We ran RPBE on r2SCAN geometries on shear displacement of 1/3[1-100] across the (0001) slip plane in osmium (Os) (P63/mmc) (remark: not checked against measurements) and found that its unstable stacking fault energy (relaxed only along the normal) is 1226 mJ/m² and its fault energy after the whole slip (relaxed only along the normal) is 730 mJ/m².
When shear displacement of 1/2[1-10] across the (111) slip plane in cadmium telluride (CdTe) (F-43m) (shuffle set, free-hole concentration of 10×10²⁰ cm⁻³) is calculated with HSE06 on r2SCAN geometries (remark: not checked against measurements), the unstable stacking fault energy (also relaxed sideways) is 426 mJ/m².
When slip on (201) with slip vector [010] in copper germanide (Cu3Ge) (Pmmn) (slip between neighbouring atomic layers 1.47 Å apart, cell setting with b < c < a) is calculated with r²SCAN (remark: not checked against measurements), the unstable stacking fault energy (relaxed only along the normal) is 1174 mJ/m², the fraction of the slip at the energy's maximum (relaxed only along the normal) is 0.5 and the greatest restoring stress (relaxed only along the normal) is 10.32 GPa.
When shear displacement of 1/6[11-2] across the (111) slip plane in boron nitride (BN) (F-43m) (glide set, biaxially stretched by 2% parallel to the slip plane) is calculated with r²SCAN (remark: not checked against measurements), the unstable stacking fault energy (relaxed only along the normal) is 3038 mJ/m², the fraction of the slip at the energy's maximum (relaxed only along the normal) is 0.5, the greatest restoring stress (relaxed only along the normal) is 65.93 GPa and the fault energy after the whole slip (relaxed only along the normal) is 260 mJ/m².
We ran r²SCAN on shear displacement of 1/2[1-11] across the (110) slip plane in cobalt aluminide (CoAl) (Pm-3m) (remark: not checked against measurements) and found that its unstable stacking fault energy (relaxed only along the normal) is 1637 mJ/m², its fraction of the slip at the energy's maximum (relaxed only along the normal) is 0.62, its greatest restoring stress (relaxed only along the normal) is 18.67 GPa and its fault energy after the whole slip (relaxed only along the normal) is 1470 mJ/m².
We ran PBEsol on r2SCAN geometries on slip on (100) with slip vector [010] in gallium(III) oxide (Ga2O3) (C2/m) (slip between neighbouring atomic layers 1.82 Å apart, cell setting with b < c < a) (remark: not checked against measurements) and found that its unstable stacking fault energy (relaxed only along the normal) is 1362 mJ/m².
When shear displacement of 1/6[11-2] across the (111) slip plane in cadmium selenide (CdSe) (F-43m) (twinning GSFE path, glide set, starting from a crystal with an intrinsic stacking fault on the adjacent plane) is calculated with LDA on r2SCAN geometries (remark: not checked against measurements), the unstable stacking fault energy (relaxed only along the normal, relative to the perfect crystal) is 672 mJ/m² and the fault energy after the whole slip (relaxed only along the normal, relative to the perfect crystal) is 9.2 mJ/m².
We ran PBEsol on r2SCAN geometries on shear displacement of 1/2[110] across the (001) slip plane in Ni3Ga (Pm-3m) (slip between atomic layers separated by 1.77 Å) (remark: not checked against measurements) and found that its unstable stacking fault energy (relaxed only along the normal) is 1120 mJ/m² and its fault energy after the whole slip (relaxed only along the normal) is -29.6 mJ/m².
When shear displacement of 1/6[11-2] across the (111) slip plane in indium phosphide (InP) (F-43m) (glide set, p-type, free carriers 10×10²⁰ /cm³) is calculated with PBEsol on r2SCAN geometries (remark: not checked against measurements), the unstable stacking fault energy (relaxed only along the normal) is 929 mJ/m² and the fault energy after the whole slip (relaxed only along the normal) is 18.2 mJ/m².
We ran r²SCAN on shear displacement of 1/3[-1-123] across the (11-22) slip plane in silicon carbide (SiC) (P63mc) (slip between atomic layers separated by 0.99 Å) (remark: not checked against measurements) and found that its unstable stacking fault energy (relaxed only along the normal) is 5277 mJ/m², its fraction of the slip at the energy's maximum (relaxed only along the normal) is 0.75 and its greatest restoring stress (relaxed only along the normal) is 61.65 GPa.
We ran LDA on r2SCAN geometries on shear displacement of 1/2[1-10] across the (111) slip plane in aluminum antimonide (AlSb) (F-43m) (shuffle set, ε_xx = ε_yy = +2% with x and y in the slip plane) (remark: not checked against measurements) and found that its unstable stacking fault energy (also relaxed sideways) is 814 mJ/m².
We ran PBEsol on r2SCAN geometries on shear displacement of 1/2[1-10] across the (111) slip plane in titanium aluminide (TiAl) (P4/mmm) (3% out-of-plane compression, with work against the resulting constant stress counted in the energy) (remark: not checked against measurements) and found that its unstable stacking fault energy (relaxed only along the normal) is 1131 mJ/m².
We ran PBEsol on r2SCAN geometries on slip by 1/3[-12-10] on (10-10) in Ge (P63/mmc) (between atomic planes 2.31 Å apart) (remark: not checked against measurements) and found that its unstable stacking fault energy (relaxed only along the normal) is 1155 mJ/m².
We ran RPBE on r2SCAN geometries on slip on (100) with slip vector [001] in tantalum (Ta) (Im-3m) (remark: not checked against measurements) and found that its unstable stacking fault energy (relaxed only along the normal) is 2323 mJ/m².
We ran LDA on r2SCAN geometries on shear displacement of 1/3[-12-10] across the (10-10) slip plane in zinc oxide (ZnO) (P63mc) (n-type with n = 10×10²⁰ /cm³, glide between planes spaced 1.87 Å) (remark: not checked against measurements) and found that its unstable stacking fault energy (relaxed only along the normal) is 1130 mJ/m².
We ran RPBE on r2SCAN geometries on shear displacement of 1/2[1-10] across the (110) slip plane in purple plague (AuAl2) (Fm-3m) (slip between atomic layers separated by 2.13 Å) (remark: not checked against measurements) and found that its unstable stacking fault energy (relaxed only along the normal) is 1117 mJ/m².
We ran LDA on r2SCAN geometries on shear displacement of 1/2[1-10] across the (111) slip plane in silicon (Si) (Fd-3m) (on the shuffle plane, electron density n_e = 2×10²⁰ /cm³ (free carriers)) (remark: not checked against measurements) and found that its unstable stacking fault energy (also relaxed sideways) is 1391 mJ/m².
We ran LDA on r2SCAN geometries on slip by 1/6[-1-12] on (111) in NbC (Fm-3m) (remark: not checked against measurements) and found that its unstable stacking fault energy (relaxed only along the normal) is 1757 mJ/m² and its fault energy after the whole slip (relaxed only along the normal) is 823 mJ/m².
When shear displacement of 1/2[1-10] across the (111) slip plane in magnesium oxide (MgO) (Fm-3m) is calculated with PBEsol on r2SCAN geometries (remark: not checked against measurements), the unstable stacking fault energy (relaxed only along the normal) is 2326 mJ/m².
We ran r²SCAN on shear displacement of 1/2[1-10] across the (111) slip plane in cobalt disilicide (CoSi2) (Fm-3m) (1.54 Å between the planes across the cut, 3% out-of-plane compressive strain, constant-stress enthalpy including the work done against the normal load) (remark: not checked against measurements) and found that its unstable stacking fault energy (also relaxed sideways) is 1422 mJ/m² and its fraction of the slip at the energy's maximum (also relaxed sideways) is 0.5.
We ran r²SCAN on slip by 1/2[1-10] on (111) in TiN (Fm-3m) (remark: not checked against measurements) and found that its unstable stacking fault energy (also relaxed sideways) is 1661 mJ/m² and its fraction of the slip at the energy's maximum (also relaxed sideways) is 0.3.
We ran LDA on r2SCAN geometries on shear displacement of 1/3[-12-10] across the (10-10) slip plane in zirconium (Zr) (P63/mmc) (remark: not checked against measurements) and found that its unstable stacking fault energy (relaxed only along the normal) is 163 mJ/m².
When slip by 1/2[1-10] on (110) in ZrN (Fm-3m) (under 2% compressive biaxial strain in the plane) is calculated with PBEsol on r2SCAN geometries (remark: not checked against measurements), the unstable stacking fault energy (relaxed only along the normal) is 1624 mJ/m².
We ran LDA on r2SCAN geometries on shear displacement of 1/6[11-2] across the (111) slip plane in ruthenium (Ru) (Fm-3m) (remark: not checked against measurements) and found that its unstable stacking fault energy (relaxed only along the normal) is 619 mJ/m² and its fault energy after the whole slip (relaxed only along the normal) is -601 mJ/m².